DFT results

formula  symmetry  method  maximum magnetic moment on an individual atom [Bohr magnetons]  net magnetization [T]  absolute DOS spin polarization at EF [%]  FM stabilisation energy against the most favourable competing order [meV per magnetic atom]
YCo12  I4/mmm  r2SCAN meta-GGA  1.97  1.55  63  140